Calculated properties

thiospinel CuS4Zr2
functional: r²SCAN
nearest neighbours (Cu–S): 2.28 Å
nearest neighbours (Zr–S): 2.59 Å

La2ScSbO7 (Imma)
functional: r²SCAN
nearest neighbours (Sb–O): 1.98 Å
nearest neighbours (Sc–O): 2.12 Å
nearest neighbours (La–O): 2.29 Å

CaF6Ni2 (P-31m)
functional: r2SCAN+U
nearest neighbours (Ni–F): 2.01 Å
nearest neighbours (Ca–F): 2.28 Å

Pb4(CO3)Cl6·H2O (P21/m)
functional: r2SCAN+rVV10
nearest neighbours (H–O): 0.98 Å
nearest neighbours (C–O): 1.28 Å
nearest neighbours (Pb–O): 2.49 Å
nearest neighbours (H–Cl): 2.69 Å
nearest neighbours (Pb–Cl): 2.84 Å

AgCd2InS4 (I-42m)
functional: r2SCAN+rVV10
nearest neighbours (In–S): 2.47 Å
nearest neighbours (Cd–S): 2.53 Å
nearest neighbours (Ag–S): 2.55 Å

CrO4Tm (I4122)
functional: r2SCAN+U
nearest neighbours (Cr–O): 1.69 Å
nearest neighbours (Tm–O): 2.26 Å

NaCrSe2 (R-3m)
functional: r²SCAN
nearest neighbours (Cr–Se): 2.57 Å
nearest neighbours (Na–Se): 2.96 Å

O5SrTi2 (C2)
functional: r²SCAN
nearest neighbours (Ti–O): 1.75 Å
nearest neighbours (Sr–O): 2.52 Å

Mo3S4Se2 (P3m1)
functional: r2SCAN+rVV10
nearest neighbours (Mo–S): 2.41 Å
nearest neighbours (Mo–Se): 2.51 Å

O6ScSr2Ta (C2/m)
functional: r²SCAN
nearest neighbours (Ta–O): 1.99 Å
nearest neighbours (Sc–O): 2.09 Å
nearest neighbours (Sr–O): 2.52 Å

CaCrNbO6Sr (Pc)
functional: r2SCAN+U
nearest neighbours (Cr–O): 1.98 Å
nearest neighbours (Nb–O): 1.98 Å
nearest neighbours (Ca–O): 2.40 Å
nearest neighbours (Sr–O): 2.49 Å

B2CoGeO6 (R-3)
functional: r2SCAN+U
nearest neighbours (B–O): 1.38 Å
nearest neighbours (Ge–O): 1.90 Å
nearest neighbours (Co–O): 2.13 Å